First-principles data

| Compound | System | Functional | A_iso(¹³C) [MHz] | Axial component b of the carbon-13 hyperfine tensor (A∥ = a + 2b) [MHz] | N↑ − N↓ in the atom's Voronoi cell [electrons] |
|---|---|---|---|---|---|
| diamond (carbon) | substitutional Tc atom, charge 0, spin 1/2, about D2d symmetry, nucleus: C with 4 C at 1.53 to 1.55 Å, 4.38 Å from the atom with the most spin, mean of 4 alike | PBEsol on HSE06 geometries | 1.35 | 0.23 | 0.000 |